Calculated properties

1. amorphous InGaZnO4 (a-InGaZnO4), In atom (bonded to 6 O at 2.12 to 2.30 Å), sample 2, generated by quenching, no defect introduced: LAK on r2SCAN geometries (remark: such values missed their lab check, which had only other elements; a learned potential made the glass) ¹¹⁵In NQCC (C_Q) 113 MHz